We ran PBEsol on a neutral C interstitial in Si5C3 (P-43m) (32-atom cell) and found that its net spin magnetization integrated over the cell is 1.995 μB and its maximum local spin moment is 0.321 μB.

We ran PBEsol on Bi substituting for S (site 3 of 5) in Cd3Zn3S5Se (P3m1) (1 in 15) (remark: doubtful: the moment doesn't fit the electron count, so bands are partly filled on this k-mesh) and found that its net spin magnetization integrated over the cell is 0.750 μB and its maximum local spin moment is 0.213 μB.

We ran r2SCAN+D3(BJ) on silicon on the gallium site (site 1 of 4) in 4H-GaSe (Si doping level: 4.17%) (remark: doubtful) and found that its net spin magnetization integrated over the cell is 0.079 μB and its maximum local spin moment is 0.005 μB.

When a neutral Ga vacancy (site 2 of 3) in InGa3Al2N6 (P3m1) (36-atom cell) is calculated with PBEsol, the net spin magnetization integrated over the cell is 2.989 μB and the maximum local spin moment is 0.268 μB.

We ran optB86b-vdW on nitrogen on the oxygen site (next to 3 O, 2 Ta and 2 Y) in YTaO4 (P2_1) (1 of 16 replaced) and found that its net spin magnetization integrated over the cell is 0.999 μB and its maximum local spin moment is 0.439 μB.

We ran PBE on aluminum on the tin site in ordered Sn0.5Ge0.5S0.5Te0.5 (R3m) (1 of 7 replaced) and found that its net spin magnetization integrated over the cell is 0.927 μB and its maximum local spin moment is 0.117 μB.

When a neutral N interstitial in spinel Sn3N4 (Fd-3m) (28-atom cell) is calculated with PBEsol (remark: doubtful), the net spin magnetization integrated over the cell is 0.221 μB and the maximum local spin moment is 0.062 μB.

When a neutral F interstitial in SnGeO4 (Cmmm) (24-atom cell) is calculated with PBE, the net spin magnetization integrated over the cell is 1 μB and the maximum local spin moment is 0.429 μB.

We ran r2SCAN+rVV10 on iodine on the selenium site (next to 3 Bi) in MnBi2Se2Te2 (P1) (1 of 8 replaced) (remark: doubtful) and found that its net spin magnetization integrated over the cell is 0.090 μB and its maximum local spin moment is 4.359 μB.

When a neutral lithium antisite on the aluminum site (site 1 of 2) in Li2AgAl3O6 (C2/m) (36-atom host supercell) is calculated with revPBE (remark: doubtful), the net spin magnetization integrated over the cell is 2 μB.

When phosphorus on the selenium site in NaInSe2 (R-3m) (1 of 14 replaced) is calculated with RPBE, the net spin magnetization integrated over the cell is 1 μB and the maximum local spin moment is 0.247 μB.

When germanium on the manganese site in MnPS3 (C2/m) (1 of 6 replaced) is calculated with rev-vdW-DF2, the net spin magnetization integrated over the cell is 5 μB and the maximum local spin moment is 4.173 μB.

When gallium on the silicon site in thortveitite-type Sc2Si2O7 (1 of 6 replaced) is calculated with PBE, the net spin magnetization integrated over the cell is 1 μB and the maximum local spin moment is 0.306 μB.

We ran PBEsol on lead on the sodium site (7-fold site) in Na4MnFeCl8 (P2/m) (Pb doping level: 12.5%) and found that its net spin magnetization integrated over the cell is 17 μB and its maximum local spin moment is 4.266 μB.

We ran LDA on manganese on the iron site in ScBi2FeO6 (R3) (1 of 4 replaced) (remark: not the ground state) and found that its net spin magnetization integrated over the cell is 19 μB and its maximum local spin moment is 4.082 μB.

We ran RPBE on N substituting for O (4-fold site) in InAl3O6 (R3) (16.7% N) and found that its net spin magnetization integrated over the cell is 1 μB and its maximum local spin moment is 0.518 μB.

We ran WC on tantalum on the titanium site in ordered Hf0.5Ti0.5O2 (I-4m2) (1 of 5 replaced) (remark: doubtful) and found that its net spin magnetization integrated over the cell is 0.123 μB and its maximum local spin moment is 0.029 μB.

When a neutral cadmium vacancy (site 6 of 6) in Cd6Se5Te (P1) (24-atom host supercell) is calculated with r²SCAN (remark: doubtful: the moment doesn't fit the electron count, so bands are partly filled on this k-mesh), the net spin magnetization integrated over the cell is 1.495 μB and the maximum local spin moment is 0.237 μB.

We ran MS2 on vanadium on the hafnium site in a sheet of HfSTe (biaxial strain ε_∥ = +2%, V doping level 25%) (remark: doubtful: the moment doesn't fit the electron count, so bands are partly filled on this k-mesh) and found that its net spin magnetization integrated over the cell is 1.625 μB and its maximum local spin moment is 1.703 μB.

When magnesium on the indium site in AgInPCl (Cm) (ε_biaxial = +4.5%, strain plane (10-10) in the ordered-cell basis, Mg doping level 11.1%) is calculated with PBE (remark: doubtful), the net spin magnetization integrated over the cell is 0.481 μB and the maximum local spin moment is 0.066 μB.

We ran PBEsol on antimony on the selenium site in CdHg2SeTe2 (P3m1) (1 of 4 replaced) (remark: doubtful) and found that its net spin magnetization integrated over the cell is 0.204 μB and its maximum local spin moment is 0.019 μB.

We ran revPBE on a neutral Li interstitial in Li2TaNbO6 (R3) (40-atom cell) (remark: doubtful) and found that its net spin magnetization integrated over the cell is 0.048 μB and its maximum local spin moment is 0.012 μB.

When a neutral hydrogen vacancy in Li4PH (C2/c) (24-atom host supercell) is calculated with LDA (remark: doubtful: the moment doesn't fit the electron count, so bands are partly filled on this k-mesh), the net spin magnetization integrated over the cell is 0.584 μB and the maximum local spin moment is 0.022 μB.

When a neutral native titanium interstitial in TiP2S6 (Fdd2) (36-atom host supercell) is calculated with PBE, the net spin magnetization integrated over the cell is 1.904 μB and the maximum local spin moment is 1.012 μB.

We ran rev-vdW-DF2 on phosphorus on the sulfur site in ordered GaSe0.5S0.5 (P-6m2) (1 of 8 replaced) (remark: doubtful: the moment doesn't fit the electron count, so bands are partly filled on this k-mesh) and found that its net spin magnetization integrated over the cell is 0.556 μB and its maximum local spin moment is 0.059 μB.

We ran LDA on a neutral nitrogen vacancy (site 1 of 4) in GeSi2N4 (Cc) (28-atom host supercell) (remark: doubtful) and found that its net spin magnetization integrated over the cell is 0.486 μB and its maximum local spin moment is 0.108 μB.

We ran r2SCAN+rVV10 on a neutral Na vacancy in NaH (I4/mmm) (under +0.5% of biaxial strain in the (001) plane, 32-atom cell) and found that its net spin magnetization integrated over the cell is 1 μB and its maximum local spin moment is 0.044 μB.

We ran PBEsol on Bi substituting for Se in Mg2HgS2Se (P3m1) (1 in 4) (remark: doubtful: the moment doesn't fit the electron count, so bands are partly filled on this k-mesh) and found that its net spin magnetization integrated over the cell is 0.555 μB and its maximum local spin moment is 0.128 μB.

When bismuth on the titanium site in Li2TiF6 (P4_2/mnm) (1 of 4 replaced) is calculated with r²SCAN, the net spin magnetization integrated over the cell is 1 μB and the maximum local spin moment is 0.141 μB.

We ran rev-vdW-DF2 on a neutral B vacancy in BN (Fmm2) (under +0.75% of biaxial strain in the (010) plane, 24-atom cell) (remark: doubtful: the moment doesn't fit the electron count, so bands are partly filled on this k-mesh) and found that its net spin magnetization integrated over the cell is 2.513 μB and its maximum local spin moment is 0.572 μB.

We ran r²SCAN on oxygen on the nitrogen site (3-fold site) in V2SiN2S2 (P-6m2) (-2.4% biaxial strain in the (0001) plane (indexed on the ordered cell), 1 in 8) (remark: doubtful) and found that its net spin magnetization integrated over the cell is 0.000 μB and its maximum local spin moment is 0.003 μB.

We ran r²SCAN on Te substituting for I in K3ClI2 (P-3m1) (1 in 8) and found that its net spin magnetization integrated over the cell is 1 μB.